Simulation summary

When P diffusion along Si⁴⁺–O–Si⁴⁺ in a-SiO2 (model A, crossing 28, ∠Si–O–Si = 140°) is calculated with r²SCAN (VASP, relaxed, arrangements: 3), the hop reaction energy (EFS − EIS) is 0.210 eV.

We ran r²SCAN (VASP, on a learned potential's structure, mesh: 2) on the silicon atom jump along Si(0)–Si(III)–O at entry 25 (2.37 Å Si–Si bond, 141° Si–O–Si angle) of a rough interface between Si(001) and SiO2 and found that its defect formation energy relative to the atom in c-Si is 3.45 eV.

When O_ads on Cu(111) (O2 dose 30 L, dosing temperature 400 K) is calculated with the mean of r²SCAN and BEEF-vdW (remark: a bulk oxide is more stable; a saddle wasn't confirmed), the differential adsorption energy ΔE_diff of the last O adatoms is -1.55 eV and the average adsorption energy E_ads per oxygen adatom is -1.61 eV.

We ran BEEF-vdW (Quantum ESPRESSO, free layers: 2, k points: 12, layers: 4) on O/Ag/Au/Ag(111) at -4% strain and found that its oxygen adsorption energy (θ = 1/4 ML) is -0.21 eV and its change in work function at a coverage of 1/4 monolayer is 1.55 eV.

When substitutional P on Si site 1 of plane 1, with 4 Si nearest neighbors, in sample 3 of an amorphous Ti0.33Si0.67 contact to Si is calculated with r²SCAN, the dopant-induced volume change is -2.01 Å³, the residual ΔE after dopant removal is 0.0017 eV and the absolute value of the volume change that persists after the dopant is removed is 0.13 Å³.

When O adsorbed on the Re/Rh/Re(0001) sandwich structure is calculated with r²SCAN (VASP, free layers: 2, k points: 12, layers: 4), the oxygen adsorption energy (θ = 1/4 ML) is -3.76 eV.

We ran HSE06 on Sb hopping along Si⁰-Si³⁺-O at a Si(001)/SiO2 interface, model B (entry 5: Si-Si 2.34 Å, Si-O-Si 137°) at +0.4% strain and found that its defect formation energy relative to the atom in c-Si is 1.30 eV, its hop reaction energy (EFS − EIS) is 0.940 eV and its migration barrier height ΔEm is 1.66 eV.

We ran HSE06+SOC on B for Si in plane 3 (site 5, with 4 Si as neighbours) at a contact of amorphous Ti0.50Si0.50 on Si, wide sample 6 and found that its energy change on segregation from the bulk is -0.88 eV and its electron SBH shift is 0.285 eV.

When a Σ13(320) grain boundary in Cu with O in hole 3 is calculated with r²SCAN (CP2K, on a learned potential's structure, mesh ang: 28, transmission mesh ang: 130), the RA product is 0.708 fΩ m².

We ran ωB97M-V (PySCF) on the oxidative addition of the H3Si–OH bond to SiF(OH) and found that its entrance-channel well depth is 21.86 kJ/mol.

We ran HSE06 (VASP, free layers: 2, k points: 12, layers: 4) on oxygen on Rh_ML/Os(0001) and found that its oxygen adsorption energy (θ = 1/4 ML) is -1.66 eV, its differential adsorption energy of oxygen on going from 1/4 to 1/2 monolayer is -1.20 eV and its change in work function at a coverage of 1/4 monolayer is 1.22 eV.

We ran PET-MAD (a learned potential) on Si hopping along Si³⁺-Ge(for O)-Si⁴⁺ at a Si(001)/SiO2 interface, model A (across 4: Si-O-Si 131°) and found that its hop reaction energy (EFS − EIS) is -1.52 eV.

We ran HSE06+SOC on the Si0.5Ge0.5/amorphous Ni0.50(Si,Ge)0.50 interface (sample 1) with Ga in place of Si at site 2 of layer 2 (neighboring atoms: 2 Ge and 2 Si) and found that its energy change on segregation from the bulk is -0.58 eV and its electron SBH shift is 0.310 eV.

We ran the mean of r²SCAN and BEEF-vdW on O/Cu/Ru/Cu(111) at +2.7% strain and found that its oxygen adsorption energy (θ = 1/4 ML) is -2.22 eV, its differential adsorption energy of oxygen on going from 1/4 to 1/2 monolayer is -0.33 eV and its layer inversion energy for the two outermost layers under adsorbed oxygen is -0.56 eV atom⁻¹.

When a Σ19(331) grain boundary in Co with substitutional O at the loose site is calculated with r²SCAN (our DFT code), the RA product is 0.743 fΩ m².

When B for Si in the film (site 1, with 3 Hf and 2 Si as neighbours) at a contact of amorphous Hf0.50Si0.50 on Si, sample 3 is calculated with HSE06+SOC, the energy change on segregation from the bulk is -0.32 eV and the electron SBH shift is 0.05 eV.

When an intergranular boundary parallel to (11-24) in Ru is calculated with r²SCAN (our DFT code, on a learned potential's structure, cutoff ev: 500, lead ang: 26, transmission mesh ang: 130), the RA product is 0.682 fΩ m².

When P for Si in plane 3 (site 1, with 4 Si as neighbours) at a contact of amorphous Ti0.50(Si,Ge)0.50 on Si0.5Ge0.5, sample 23 is calculated with HSE06+SOC, the energy change on segregation from the bulk is -0.78 eV and the electron SBH shift is -0.720 eV.

When O2 on Mo(110) with 3/8 ML of preadsorbed O away from the pair is calculated with HSE06 (VASP), the O2 dissociation activation energy Ea is 0.12 eV, the dissociative ΔE_ads of O2 is -6.69 eV and the Φ before O2 adsorption is 5.12 eV.

We ran the mean of r²SCAN and BEEF-vdW on O_ads on Co(0001) (O2 dose 10 L, dosing temperature 300 K) (remark: a bulk oxide is more stable) and found that its differential adsorption energy ΔE_diff of the last O adatoms is -2.20 eV and its average adsorption energy E_ads per oxygen adatom is -2.46 eV.

We ran HSE06+SOC on Ga for Ge in plane 2 (site 3, with 2 Ge and 2 Si as neighbours) at a contact of amorphous Ti0.33(Si,Ge)0.67 on Si0.5Ge0.5, sample 2 and found that its energy change on segregation from the bulk is -0.24 eV and its electron SBH shift is 0.244 eV.

When a Σ9(114) GB in Mo with S_i in void 1 and S_Mo at the tight site is calculated with r²SCAN, the excess volume Vex is 1.68 Å and the RA product is 1.440 fΩ m².

We ran the mean of r²SCAN and BEEF-vdW on oxygen on a monolayer of Ni on Ni on Cu(111) at -1% strain and found that its oxygen adsorption energy (θ = 1/4 ML) is -2.44 eV and its layer inversion energy for the two outermost layers under adsorbed oxygen is 0.00 eV atom⁻¹.

When oxygen on Re_ML/Ru(0001) is calculated with r²SCAN (our DFT code, four layers), the oxygen adsorption energy (θ = 1/4 ML) is -3.58 eV.

When substitutional B on Ge site 3 of plane 3, with 2 Ge and 2 Si nearest neighbors, in sample 1 of an amorphous Ti0.50(Si,Ge)0.50 contact to Si0.5Ge0.5 is calculated with r²SCAN (our DFT code, unrelaxed), the energy change on segregation from the bulk is -0.32 eV and the electron SBH shift is 0.645 eV.

We ran r²SCAN (VASP, on a learned potential's structure, repeats: 2x2x1) on H hopping along Si⁰-Si³⁺-O at a Si(110)/SiO2 interface, model H (entry 52: Si-Si 2.31 Å, Si-O-Si 146°) at +1.0% strain with charge +1 and found that its hop reaction energy (EFS − EIS) is -0.02 eV.

We ran r²SCAN on Ga_Si at the a-Ti0.50Si0.50/Si contact (sample 7, plane 2, site 2, neighbours: 1 Ti, 4 Si) and found that its dopant-induced volume change is -1.24 Å³, its residual ΔE after dopant removal is 0.0011 eV and its absolute value of the volume change that persists after the dopant is removed is 0.18 Å³.

When the Al_Ge substitutional defect with 3 Ti, 2 Ge and 1 Si nearest neighbors at site 4 in plane 1 of Si0.5Ge0.5/a-Ti0.50(Si,Ge)0.50 interface sample 9 is calculated with r²SCAN (VASP, relaxed), the energy change on segregation from the bulk is -0.45 eV, the electron SBH shift is 0.171 eV and the dopant-induced volume change is -1.19 Å³.

When As for Ge in the film (site 1, with 1 Ti and 4 Ge as neighbours) at a contact of amorphous Ti0.33(Si,Ge)0.67 on Si0.5Ge0.5, sample 2 is calculated with r²SCAN (VASP, relaxed, k points: 4), the energy change on segregation from the bulk is -0.99 eV, the electron SBH shift is -0.123 eV and the dopant-induced volume change is -0.658 Å³.

We ran r²SCAN (VASP, four layers) on atomic oxygen on the Ru monolayer supported on Ir/Rh(111) and found that its oxygen adsorption energy (θ = 1/4 ML) is -2.96 eV and its ν(O–surface) at 1/4 ML coverage is 503 cm⁻¹.

We ran HSE06 (CP2K, on a learned potential's structure) on B hopping along Si⁰-Si³⁺-O at a Si(001)/SiO2 interface, model A (entry 5: Si-Si 2.33 Å, Si-O-Si 131°) with charge +1 and found that its hop reaction energy (EFS − EIS) is -0.540 eV.

When oxygen adsorbed on Ag(111) is calculated with r²SCAN (VASP, four layers), the oxygen adsorption energy (θ = 1/4 ML) is -0.45 eV and the ν(O–surface) at 1/4 ML coverage is 394 cm⁻¹.